DFT results

Task: estimate the DFT-PBE result for tetragonal europium zinc germanide (EuZn2Ge2) (I4/mmm, No. 139).
Answer: volume 20.0 Å³/atom

Task: estimate the DFT-PBE result for orthorhombic AuAg9In2 intermetallic (Cmmm, No. 65) (biaxially strained by +1.2% in the (001) plane).
Answer: volume 18.7 Å³/atom

Task: estimate the DFT-PBEsol result for orthorhombic NbCrCSi (Pmm2, No. 25).
Answer: density 6.378 g/cm³, mean distance to the nearest neighbour 2.198 Å, lattice constant a 2.710 Å, lattice constant b 2.744 Å, lattice constant c 6.477 Å and mean distance from the Cr site to its 4 nearest neighbours 2.040 Å

Q: What does DFT-PBE give for hexagonal titanium carbide (TiC) (P63mc, No. 186)?
A: The density of states within about 0.2 eV of the Fermi level is 0.125 states/eV per atom.